Computed values

The (11-20) surface of AgCu3Al2 in P3m1 (4.1 Å film) was studied in r2SCAN meta-GGA, where its DOS near EF (about ±0.2 eV) equals 0.495 states/eV per atom. Within SevenNet-l3i5 (machine-learned potential), the (100) surface of BaBiS2F in P4/nmm (4.2 Å film) is found to have a surface energy of 0.24 J m-2. Within HSE06 hybrid DFT, a v_Ni^{0} center (site 3 of 3) in tetragonal Ca4Ni3Bi8 in P-4m2 (30-atom supercell) is found to have a DOS near EF (about ±0.4 eV) of 0.480 states/eV per atom. The (110) surface of HfTiMoCo in F-43m (6.6 Å film) was studied in HSEsol, where its theoretical energy gap equals 0.00 eV. monoclinic BaMn2Bi2 in P21/m was studied in HSE06 hybrid DFT (remark: not the ground state; doubtful: it relaxed to a cell whose proportions differ from the given one's by over 8%), where its volume equals 31.9 A^3/atom. monoclinic Co2PtAl4 in C2/m was studied in GAM (remark: doubtful: it includes the strain energy of another functional's geometry), where its E_mix (ref. Pt3Al4 and Co3Al4, both R-3m) equals -24.71 meV per atom. Within r2SCAN meta-GGA, a W_Mo center in monoclinic Nb4MoSi3 in C2/c (1 out of 4) is found to have a unit-cell parameter a of 11.16 Å, a lattice constant b of 9.963 Å, a c lattice constant of 5.032 Å, a mean dopant-site bond length (CN = 6) of 2.571 Å and a volume change per atom of 0.035 %. The (11-20) surface of Na6AsBi in P-6m2 (5.2 Å film) was studied in r2SCAN meta-GGA, where its electron affinity χ equals 2.36 eV.